DFT results

| compound | symmetry | system | functional | local magnetic moment on Ru [μB] |
|---|---|---|---|---|
| Cu | Fm-3m | Ru on Cu's site, 108-site supercell | r²SCAN | 0.00 |